DFT results

We ran MACE-MPA-0 (machine-learned potential) on monoclinic Sr-Ni-In-Sn compound Sr<sub>2</sub>Ni<sub>2</sub>In<sub>5</sub>Sn (C2, no. 5) and found that its B<sub>0</sub> is 48 GPa.
When Hf2WAl3 (R-3m) is calculated with PBEsol, the B<sub>0</sub> is 151 GPa.
When PtAu (Pmma) is calculated with PBEsol, the B<sub>0</sub> is 221 GPa.
We ran PET-MAD-S 1.6 (machine-learned potential) on rhombohedral B<sub>2</sub>Al<sub>3</sub>P<sub>2</sub>As<sub>3</sub> (R3m, no. 160) and found that its B<sub>0</sub> is 91 GPa.
We ran PET-OMAD-S+D3(BJ) (machine-learned potential) on trigonal BaSbAsO<sub>6</sub> (P312, no. 149) and found that its B<sub>0</sub> is 104 GPa.
When NaAlSiSe4 (I-4) is calculated with PET-OMat-S (machine-learned potential), the B<sub>0</sub> is 22 GPa.
We ran PBEsol on orthorhombic CsClF<sub>2</sub> (Pnnm, no. 58) and found that its B<sub>0</sub> is 12 GPa.
When orthorhombic tin platinum sulfide (SnPtS<sub>4</sub>) (Imma, no. 74) is calculated with PET-MAD-S 1.6 (machine-learned potential), the B<sub>0</sub> is 47 GPa.
When rhombohedral Al<sub>4</sub>PAs<sub>3</sub> (R3m, no. 160) is calculated with PET-OMAD-S (machine-learned potential), the B<sub>0</sub> is 71 GPa.
We ran PET-OMat-S (machine-learned potential) on trigonal magnesium copper zinc silicide (Mg<sub>3</sub>Cu<sub>2</sub>ZnSi<sub>2</sub>) (P3m1, no. 156) and found that its B<sub>0</sub> is 62 GPa.
When monoclinic Ca<sub>2</sub>CN<sub>2</sub>I<sub>2</sub> (C2/m, no. 12) is calculated with PET-OMAD-S (machine-learned potential), the B<sub>0</sub> is 19 GPa.
When cubic Ba-Ca-Mg compound BaCa<sub>2</sub>Mg (Fm-3m, no. 225) is calculated with PET-OMat-S (machine-learned potential), the B<sub>0</sub> is 18 GPa.
When trigonal Sr-Sc-Au-Ga compound SrScAu<sub>2</sub>Ga<sub>2</sub> (P-3m1, no. 164) is calculated with MACE-MPA-0 (machine-learned potential), the B<sub>0</sub> is 61 GPa.
When tetragonal Ba-Sr-Zn compound BaSrZn (P4/mmm, no. 123) is calculated with PET-MAD-S 1.6 (machine-learned potential), the B<sub>0</sub> is 16 GPa.
We ran SevenNet-0 (machine-learned potential) on tetragonal Nb-Mo compound Nb<sub>2</sub>Mo<sub>3</sub> (I4/mmm, no. 139) and found that its B<sub>0</sub> is 226 GPa.
When orthorhombic potassium rubidium palladium hydride (KRbPdH<sub>2</sub>) (Cmcm, no. 63) is calculated with MACE-MPA-0 (machine-learned potential), the B<sub>0</sub> is 18 GPa.